Crystal; Theory; Bandgap Stark shift [meV]; Capacitance equivalent thickness [nm]
H|Ge1Si2|H with 12.5×10¹² electrons per cm²; VASP (PBE, rigid bands); 90; 1.71